Simulation summary

We ran PET-OMAD-S (machine-learned potential) on Sc5Se4Si (I4/m) and found that its formation energy is -1.56 eV/atom.
We ran r²SCAN on Co8Ni3 (C2/m) and found that its formation energy is -0.02 eV/atom.
When InS2SeY4 (I-4m2) is calculated with GGA-PBEsol, the formation energy is -1.62 eV/atom.
When FH3Zr4 (I-42m) is calculated with DFT-LDA (remark: doubtful: it includes the strain energy of another functional's geometry), the formation energy is -0.97 eV/atom.
We ran GGA-PBEsol on O8TiV3 (Immm) and found that its formation energy is -2.62 eV/atom.
We ran HSE on Cd2Al3InO8 (R-3m) and found that its formation energy is -2.26 eV/atom.
We ran r2SCAN-L on GeRu3Si2 (P4/mmm) (remark: doubtful: it includes the strain energy of another functional's geometry) and found that its formation energy is -0.37 eV/atom.
When GaNi3Pt4 (I4/mmm) is calculated with HSE (remark: doubtful: it includes the strain energy of another functional's geometry), the formation energy is -0.50 eV/atom.
When AgBr2I (C2/m) is calculated with DFT-LDA (remark: doubtful: it includes the strain energy of another functional's geometry), the formation energy is -0.47 eV/atom.
When Au4Ge4LaY3 (C2/m) is calculated with GGA-PBEsol, the formation energy is -0.87 eV/atom.
We ran DFT-LDA on HfIr4Sn4Zr3 (Pm) (remark: doubtful: it includes the strain energy of another functional's geometry) and found that its formation energy is -0.58 eV/atom.
When MgP2Pb (I-42d) is calculated with PET-OMat-S+D3(BJ) (machine-learned potential), the formation energy is -0.06 eV/atom.